DFT results

When Sc3Pd2Al3 [P-62m, hexagonal] is calculated with r²SCAN, the partial DOS of Sc 3d states at EF per eV and Sc atom is 0.84, the partial DOS of Pd 4d states at EF per eV and Pd atom is 0.12 and the partial DOS of Al 3p states at EF per eV and Al atom is 0.46.

We ran r²SCAN on SrIrPd2Al4 [R-3m] and found that its color coordinate L* is 79, its CIELAB a* is -3, its yellowness (b*) is 19 and its chroma (C*ab) is 19.

We ran r²SCAN on HfTa6Sn6 [P6/mmm, hexagonal] and found that its computed VBM–CBM gap is 0.00 eV.

When PaHSe2 [R3m, rhombohedral] is calculated with r2SCAN+rVV10, the K/μ is 1.80, the longitudinal wave velocity is 3.13 km/s, the transverse sound velocity is 1.77 km/s, the average sound velocity is 1.97 km/s, the Debye characteristic temperature is 210 K and the κph,min is 0.48 W/mK.

We ran r²SCAN on Ca2LaTaO6 [R-3, rhombohedral] and found that its mh (∥ ab) is 3.6 m_0 and its mh* along c is 4.0 m_0.

We ran r2SCAN+rVV10 on Rb2TlAs [P21/m, monoclinic] and found that its G is 7.7 GPa, its modulus of elasticity in tension is 20.1 GPa, its Poisson's ratio is 0.30, its mass density is 4.84 g cm⁻³, its K is 16.3 GPa and its universal anisotropic index is 1.8.

We ran r²SCAN on Ca3RhAu2 [Pnma] and found that its shortest Rh–Au distance is 2.65 Å and its shortest Ca–Rh distance is 2.89 Å.

When La2NiGeO6 [C2/m, monoclinic] is calculated with r2SCAN+U, the mean La Bader volume is 17.3 Å3, the mean Ni Bader volume is 8.3 Å3, the mean Ge Bader volume is 5.9 Å3 and the mean O Bader volume is 11.5 Å3.

We ran r²SCAN on Y5ScZn6 [Cmmm, orthorhombic] and found that its electronic DOS at the Fermi energy is 0.88 per eV per atom.

When Sc6Pd5Ag [Immm, orthorhombic] is calculated with r²SCAN, the real dielectric function ε1(633 nm) is -5.1 and the dielectric loss factor ε″ at 633 nm wavelength is 5.6.

We ran r2SCAN+rVV10 on FrSnBr3 [Pm-3m, cubic] and found that its main component Vzz of the EFG tensor at Fr is 0.00 ×10²¹ V/m², its main component Vzz of the EFG tensor at Sn is 0.00 ×10²¹ V/m², its main component Vzz of the EFG tensor at Br is 23.2 ×10²¹ V/m², its electric field gradient asymmetry η at the bromine nucleus is 0.00, its magnitude of the Br quadrupole coupling constant is 173 MHz and its highest-frequency Br NQR line is 86.4 MHz.

We ran r²SCAN on lead uranate [C2/c, monoclinic] and found that its number of electrons in occupied 6s states per Pb atom is 1.8, its occupied Pb 6s band center relative to the valence band maximum is -5.03 eV, its number of electrons in occupied 6p states per Pb atom is 0.9, its occupied Pb 6p band center relative to the valence band maximum is -2.59 eV, its number of electrons in occupied 6d states per U atom is 1.7 and its occupied U 6d band center relative to the valence band maximum is -3.18 eV.

When Pd5AuGe [P4/mmm, tetragonal] is calculated with r²SCAN, the interband contribution to ε2 at 0.5 eV is 45, the interband contribution to ε2 at 0.75 eV is 37, the interband contribution to ε2 at 1 eV is 29, the interband contribution to ε2 at 1.25 eV is 28, the interband contribution to ε2 at 1.5 eV is 24 and the interband contribution to ε2 at 2 eV is 16.

When GdInF6 [Fm-3m, cubic] is calculated with r2SCAN + spin-orbit coupling, the μ₀M_spin is 0.52 T.

When bismuth iron oxide [R-3, rhombohedral] is calculated with r2SCAN+U, the shortest Fe–O distance is 2.01 Å and the shortest Bi–O distance is 2.09 Å.

When BaPdBi [P-6m2, hexagonal] is calculated with r2SCAN+rVV10, the reflectivity for light of wavelength 450 nm is 25 %, the reflectivity for light of wavelength 550 nm is 50 %, the reflectivity for light of wavelength 633 nm is 49 % and the reflectivity for light of wavelength 650 nm is 47 %.